Calculated properties

Zr5Fe4Co (space group P4/mmm), (110) surface, 6.6 Å film; r2SCAN+rVV10 (remark: doubtful: it includes the strain energy of another functional's geometry); surface formation energy 2.15 J/m²
monoclinic CdZn₃Se₂Te₂ (space group Cm, monoclinic), (010) surface, 4.2 Å film; HISS (remark: doubtful: it includes the strain energy of another functional's geometry); surface formation energy 0.23 J/m²
tetragonal LiPdH (space group P4/mmm, tetragonal), (110) surface, 3.9 Å film; r2SCAN+SOC (remark: doubtful: it includes the strain energy of another functional's geometry); surface formation energy 0.98 J/m²
tetragonal Hf₃Zr₂C₅ (space group I4/mmm, tetragonal), (110) surface, 6.9 Å film; PBEsol; surface formation energy 1.93 J/m²